Compound & Symmetry & Case & experiment & Functional & Remark & Result \\
\hline
Zn5Sn3Se8 & R-3m & - & - & r²SCAN+rVV10 & doubtful: it includes the strain energy of another functional's geometry & energy of formation -0.5 eV/atom \\
Co₂AlSi & Fm3̄m & - & - & HSE06 & - & volume 11 Å³/atom \\
w-indium nitride & - & uniaxial strain ∥ [112̄0]: -1.6% & unstrained InN (P63mc): band gap 0.7 eV (300 K, direct) & PBEsol & - & computed band gap 0.0 eV \\
SrAg₅ & P6/mmm & (112̄0) in-plane biaxial strain of +1.5% & - & CHGNet 0.3.0 (machine-learned potential) & - & energy relative to the unstrained cell 1.911 meV/atom; mean in-plane stress, positive in tension 0.953 GPa \\
MgCd₂Zn₃Te₆ & Pmm2 & - & - & PBEsol & - & energy of formation -0.5 eV/atom \\
Pt₂NiAl₃ & R3m & (112̄0) in-plane biaxial strain of +0.5% & - & r2SCAN & - & lattice constant a 4.054 Å; lattice constant c 20.98 Å; density 8.896 g/cm³; mean distance to the nearest neighbour 2.502 Å; shortest distance from Pt to its first shell of neighbours 2.479 Å; longest distance from Pt to its first shell of neighbours 2.606 Å \\
HfTiMoCo & P4mm & - & - & PBEsol & - & computed band gap 0.0 eV \\
AgAl & Cmcm & at the lattice parameters of AgSn & - & PBEsol & - & density of states within about 0.2 eV of the Fermi level 0.373 states/eV per atom; mean Fermi velocity 9.825 10⁵ m/s; Drude plasma energy (mean over directions) 7.328 eV; resistivity times mean free path, ρλ (mean over directions) 10.46 10⁻¹⁶ Ω m² \\
Ti₃TaN₂ & Imm2 & - & - & mBEEF & doubtful: the average over energy may be far from the value at the Fermi level itself, and can even change the other way & density of states within about 0.2 eV of the Fermi level 0.512 states/eV per atom \\
WOF₃ & Cmcm & (100) in-plane biaxial strain of +2.4% & - & LAK & - & density of states within about 0.2 eV of the Fermi level 0.698 states/eV per atom \\
tantalum monoxide & P4/nmm & +2.4% [001] uniaxial strain, lateral dimensions fixed & - & optPBE-vdW & - & density of states within about 0.2 eV of the Fermi level 0.689 states/eV per atom; mean Fermi velocity 3.735 10⁵ m/s \\
RaCaSe₂ & R3̄m & - & - & HSE06 & - & energy of formation -2.1 eV/atom \\
BaCa₅HfO₈ & Immm & - & - & PBEsol & - & volume 15 Å³/atom \\
TiNbCN & P2₁/m & - & - & PBEsol+DMFT & - & largest lasting moment of a d shell in the paramagnet 0.037 μB; largest instantaneous moment of a d shell 1.635 μB; mass enhancement of the quasiparticles 1.097 \\
Mg6Cu2AuBi3 & Immm & - & - & r²SCAN+SOC & doubtful: it includes the strain energy of another functional's geometry & energy of formation -0.1 eV/atom \\
RuIn₃ & P4₂/mnm & (110) in-plane biaxial strain of +2% & - & revTPSS & doubtful: the gap is so narrow that the bands may be crossed or inverted & computed band gap 0.1 eV \\
NiGaP & F4̄3m & - & - & HSE06 & doubtful: it includes the strain energy of another functional's geometry & energy of formation -0.3 eV/atom \\
Pb4CGe3 & P-4m2 & -3% biaxial strain in the (001) plane & - & rev-vdW-DF2 & - & lowest optical phonon at the zone centre (negative if imaginary) 18.14 cm⁻¹ \\
Ga4B2As5Sb & P3m1 & - & - & HSE06 & - & computed band gap 0.4 eV \\
CaZn2S2Te & P3m1 & - & - & mBEEF & - & volume 27 Å³/atom \\
CdZn₃SeTe₃ & Amm2 & - & - & r2SCAN & without LO-TO splitting & top optical phonon 192 cm-1 \\
chalcopyrite zinc tin arsenide & - & uniaxial strain ∥ [001]: -2.4% & - & PBEsol & - & energy relative to the unstrained cell 2.511 meV/atom; uniaxial stress, positive in tension -1.336 GPa \\
MgZnS2 & Pmc21 & - & - & PET-MAD-S 1.6 (machine-learned potential) & - & volume 21 Å³/atom \\
TiHf2CN2 & I4mm & - & - & PET-OMAD-S (machine-learned potential) & - & lowest optical phonon at the zone centre (negative if imaginary) 128.7 cm⁻¹ \\